First-principles data

HSE06 ΔSCF on r2SCAN+rVV10 geometries predicts that a C atom (in C2H5Zn; bonded to 3 H and C) of the adsorbed product of the step Si-H* + ZnEt2 → Si-ZnEt* + C2H6 on Si0.5Ge0.5(100)-(2×1), with one H on each dimer atom (coverage 0.82 per nm²) (remark: not checked against measurements; one random arrangement of the alloy; the product may have lower forms) has a carbon 1s binding-energy shift relative to gas-phase Zn(C2H5)2 C bonded to 3 H and C of -1.12 eV.
PBEsol ΔSCF on r2SCAN+rVV10 geometries gives a C atom (in a molecule with no bond to the surface; bonded to H, 2 C and Co; one of 5 alike) of intact adsorbed CoCp(CO)2 on (101) surface of α-cristobalite SiO₂ with a single-silanol density of 4.9 nm⁻² (surface coverage 0.61 nm⁻²) (remark: not checked against measurements) a core-level C 1s binding-energy shift (relative to C bonded to H, 2 C and Co in gaseous CoCp(CO)2) of 0.02 eV.